DFT results

With RPBE, we obtain for a lone Nb ad-atom on Mo(100) (remark: the same calculation in r2SCAN+rVV10 missed its lab check on barriers) a hopping diffusion barrier in the easiest direction of 1.120 eV and a barrier for exchange with a surface atom of 1.546 eV.
Calculations on a single Au adatom on Ir(111) under 3% of biaxial compression with DFT-PBEsol (remark: not checked against measurements) yield a hopping diffusion barrier in the easiest direction of 0.153 eV.
Calculations on a single Au adatom on Rh(111) under 1.5% of biaxial tension with RPBE (remark: not checked against measurements) yield a hopping diffusion barrier in the easiest direction of 0.112 eV.
With RPBE, we obtain for F_1 on clean TaC(100) (remark: the same calculation in r2SCAN+rVV10 missed its lab check on barriers) a hopping diffusion barrier in the easiest direction of 1.181 eV.